DFT results

rutile (TiO2), -1% biaxial strain in the (001) plane by GFN1-xTB (tight binding) -> energy relative to the unstrained cell 1.469 meV/atom, mean in-plane stress, positive in tension -2.575 GPa
trigonal Ga2 In4 N1 Sb5 (No. 156) by HSE06 -> computed band gap 0.00 eV
ordered W0.5Mo0.5S2, two-dimensional (2D) nanosheet, -1% uniaxial strain along a shortest lattice vector by PBEsol -> energy relative to the unstrained cell 1.387 meV/atom, uniaxial stress, positive in tension -1.476 N/m
orthorhombic K2 Mg1 O2 (No. 71) by MACE-MPA-0 (machine-learned potential) -> bulk modulus 33 GPa
AlIn2GaO6 (P-6m2) by HSE06 -> computed band gap 3.24 eV
orthorhombic Be3 Cd1 Hg1 Se5 (No. 44) by PBE -> hole mass (harmonic mean over directions) 0.292 m_e
trigonal Mo1 Nb1 S8 W2 (No. 156), -2% biaxial strain in the (0001) plane by PBE+D3(BJ) -> lattice constant a 3.123 Å, lattice constant c 24.18 Å, density 6.608 g/cm³, mean distance to the nearest neighbour 2.406 Å, shortest distance from Mo to its first shell of neighbours 2.393 Å, longest distance from Mo to its first shell of neighbours 2.393 Å
hexagonal Co9 Fe1 (No. 187), at 1.5 GPa by EAM (force field) -> volume 11.1 Å³ per atom
trigonal ordered AlSe0.75S0.25 (No. 156) by PBE+D3(BJ) -> mean electron effective mass 0.48 electron masses
trigonal Br2 Cl1 K3 (No. 156), P3m1 order with 31% unlike pairs by rSCAN -> computed band gap 4.87 eV
monoclinic ordered TiSi0.5Ge0.5 (No. 10) by PBEsol -> computed band gap 0.00 eV
In2Ga2AlN5 (R3m), +3% uniaxial strain along [11-20] by LDA -> lattice constant a 3.059 Å, lattice constant c 37.65 Å, density 7.468 g/cm³, mean distance to the nearest neighbour 2.108 Å, shortest distance from Ga to its first shell of neighbours 2.061 Å, longest distance from Ga to its first shell of neighbours 2.202 Å
Sr4Fe4O11 (Cmmm) by r²SCAN -> net magnetic moment 0.92 μB per atom
MgCo2O4 (Pmmn) by r2SCAN+rVV10 -> formation energy -1.82 eV per atom
tetragonal Hf1 N3 Nb1 Ti1 (No. 107) by PBE -> volume 10.8 Å³ per atom
orthorhombic Bi1 Nb1 O4 (No. 65) by PBE -> hole mass (harmonic mean over directions) 0.372 m_e, shear modulus (Hill average) 53.80 GPa, Young's modulus (Hill average) 143.9 GPa, Poisson's ratio (Hill average) 0.337, longitudinal speed of sound in a polycrystal 5.629 km/s